DFT results

zinc-blende GaAs [F-43m], Bi on As's site, neutral, 1e20 defects/cm³ / r²SCAN + T-matrix and Boltzmann transport (remark: this method missed its lab check) / lattice thermal conductivity at 200 K 33.3 W/(m K) / lattice thermal conductivity at 400 K 18.9 W/(m K) / lattice thermal conductivity at 600 K 13.2 W/(m K)
IrAl (CsCl prototype), Σ3 (112)[1-10] symmetric tilt grain boundary, Si on Al site, one solute atom per 0.88 nm² / PBEsol (remark: not checked against measurements) / segregation energy from a substitutional site in bulk IrAl (negative if bound) (most stable site) -0.45 eV
Si-I, Mo_Si, in the growth that favours it most, with chemical potentials relative to the elements of -1.41 eV for Mo and 0 eV for Si / r²SCAN with HSE06 band edges (remark: the defect may not keep this charge in a larger cell; not checked against measurements) / formation energy with Fermi level at valence band top (charge -2) 6.90 eV
unmodified molybdenum (110), ordered monolayer of the phosphonic acid C10H6F17O3P (R-PO(OH)2 → RPO3* + H2, R = 1H,1H,2H,2H-perfluorodecyl), 3.58 molecules per nm², 1 per cell / r²SCAN+rVV10 on rev-vdW-DF2 geometries (remark: this kind of calculation missed its lab check; such changes were mostly too negative) / change in work function on coating -0.18 eV
c-BAs, H_i, charge -1 / r2SCAN (remark: such values missed their lab check, which had only other elements) / initial-state B 1s binding-energy shift from the perfect crystal (one atom 1.2 Å from the defect's centre) -1.42 eV / initial-state B 1s binding-energy shift from the perfect crystal (mean over 3 atoms 2.2 Å from the defect's centre) -0.43 eV / initial-state B 1s binding-energy shift from the perfect crystal (mean over 5 atoms 3.9 Å from the defect's centre) -0.32 eV / initial-state B 1s binding-energy shift from the perfect crystal (mean over 3 atoms 5.1 Å from the defect's centre) -0.56 eV
gas-phase reaction CH3CH2OH + Si(NH2)(OSiH3)3 → NH3 + Si(OSiH3)3(OCH2CH3), second reactant: a molecular model of an amino group on oxide; surface modeled: silicon oxynitride / ωB97M-V//ωB97X-D3(BJ) (remark: not checked against measurements) / reaction enthalpy at 298 K -50.2 kJ/mol / Gibbs energy of reaction at 100 °C and 1 bar -37.0 kJ/mol / Gibbs energy of reaction at 200 °C and 1 bar -32.5 kJ/mol / Gibbs energy of reaction at 300 °C and 1 bar -27.8 kJ/mol / Gibbs energy of reaction at 400 °C and 1 bar -22.9 kJ/mol
bare α-Al2O3(0001), C atom (in C5HF6O2; bonded to 3 F and C; one of 2 alike) of reacted hexafluoroacetylacetone (enol) (split into C5HF6O2 (on Al) and H (on O)), coverage 0.73 per nm² / r²SCAN on r²SCAN+rVV10 geometries (remark: other products may be lower) / Bader charge of C (ground state) 1.88 e
OH-terminated amorphous SiO2 (4.1 OH nm⁻²), MoO2Cl2 adsorbed on a full inhibitor layer of trimethoxy(propyl)silane (bound by Si(nPr)(OMe)3 + H* → SiC5H13O2* + CH4O; 2.8 per nm²), 1.45 nm² cell / r²SCAN+rVV10 (remark: one patch of a glass that a learned potential made; the slab has a lower form) / shortest distance from the molecule's Mo to an inhibitor's O 3.37 Å / height of the precursor's Mo above the undisturbed layer's top heavy atom 1.4 Å / net Bader charge of the adsorbed molecule -0.01 e
YPt2Si [Pnma, no. 62], r2SCAN structure, axes c < b < a / PBEsol / mean Fermi velocity 3.79 ×10⁵ m/s
amorphous In-Ga-Zn oxide (In:Ga:Zn = 3:1:1), O atom (bonded to 1 In and 2 Ga at 1.84 to 2.22 Å), defect-free, quenched sample 2 / HSE06 on r²SCAN geometries (remark: such values missed their lab check; a learned potential made the glass) / quadrupole coupling C_Q of ¹⁷O 3.40 MHz
amorphous HfO2 (6.7 OH/nm²), etch step *Hf + *OH + HI(g) → *Hf-I + H2O(g) (HI turning OH into H2O), 1.19 nm² cell / ωB97M-V//r²SCAN+rVV10 (remark: not checked against measurements; one patch of a glass that a learned potential made) / reaction energy (from the separated reactants to the separated products) -0.58 eV / reaction energy (from the separated reactants to the separated products, at the best site found) -0.68 eV / reaction energy (from the separated reactants to the adsorbed products, before desorption) -1.34 eV / desorption energy of the gaseous product 0.77 eV
β-Si3N4, Al_i, charge +3 / HSE06 (partly with r²SCAN force constants) + T-matrix (remark: not checked against measurements; the defect's scattering is probably a little low; a weak resonance can come from the cell's size; this method makes the pure crystal's conductivity far too high) / resonant phonon-scattering frequency 3.9 THz
an isolated pair of neutral Fe and Ni atoms, lowest electronic state found, the interaction energy over the bare nuclei's repulsion / scalar-relativistic r²SCAN (remark: not checked against measurements) / screening function (2 Å apart) -0.000363
CHC/RhSi(011) adlayer system with Si termination (MnP-type, b < a < c), 1.58 nm² cell / rev-vdW-DF2 (remark: the surface itself rearranges; lies above a mixture of thinner and denser layers in rev-vdW-DF2) / work function (5.1 per nm²) 4.28 eV / mean Bader charge per adsorbate (5.1 per nm²) -1.11 e / work function (7.6 per nm²) 3.98 eV / mean Bader charge per adsorbate (7.6 per nm²) -0.79 e
HfO2-covered, indium-terminated InP(001), P atom (bonded to 4 In at 2.55 to 2.56 Å; 7.9 Å into the InP from the interface) in a stack / HSE06 (remark: one small model of the interface) / intrinsic-atomic-orbital (IAO) charge of P (ground state) -0.32 e
MoI4* + H* -> MoI3* + HI* step on the Si-terminated Mo3Si(110) slab / rev-vdW-DF2 (remark: this method missed its lab check; the barrier may be too low, as DFT didn't follow the whole path) / activation barrier from the separately adsorbed reactants 1.56 eV